1:2 ordered perovskite Ba<sub>3</sub>MgNb<sub>2</sub>O<sub>9</sub>(01-11) on a cubic Ge(100) substrate
functional: r2SCAN+rVV10 with HSE06 band edges
valence band discontinuity ΔE<sub>v</sub> (positive if higher in Ba<sub>3</sub>MgNb<sub>2</sub>O<sub>9</sub>): -3.84 eV
conduction band discontinuity ΔE<sub>c</sub> (positive if higher in Ba<sub>3</sub>MgNb<sub>2</sub>O<sub>9</sub>): -0.254 eV

hexagonal ZrNi<sub>3</sub>(10-10) on top of tetragonal BaZrN<sub>2</sub>(001)
functional: r2SCAN+rVV10
shortest interatomic distance across the interface: 2.00 angstrom
interface dipole Δ: 3.08 eV

Cu(001) on Cu2O(111) (cuprite structure)
functional: r2SCAN+rVV10
remark: this method failed a lab check: a work of adhesion's change between two substrates
interfacial work of separation: 2.27 J/m^2
work of adhesion (capped at twice the metal surface energy): 2.27 J/m^2
contact angle (CA): 82.8 °

tetragonal Nb<sub>3</sub>B<sub>2</sub>(110) on top of bcc W(110)
functional: r2SCAN+rVV10
interfacial work of separation: 7.10 J/m^2
shortest interatomic distance across the interface: 2.26 angstrom
contact potential difference: 0.00328 eV